| crystal | system | method | remark | Pd 3d5/2 BE (vs. E_F, one-point calibration to experiment) [eV] | ΔE_B(Pd 3d5/2) relative to the substrate line [eV] | Pd 3d5/2 BE shift from the substrate line (initial-state part only) [eV] | final-state component of the Pd 3d5/2 CLS (referenced to the substrate line) [eV] |
|---|---|---|---|---|---|---|---|
| clean Pd(111) | surface Pd atom (bonded to 9 Pd, and to C of the adsorbate; 0.2 Å above the adsorbate-free surface's top heavy atom) beside intact adsorbed Mo(CO)6, adsorption density 0.95 nm⁻² | r²SCAN ΔSCF on r²SCAN+rVV10 geometries | its lab check passed, but had no case like this; at best metastable, as a reacted form is lower | 335.50 | 0.42 | -0.13 | 0.55 |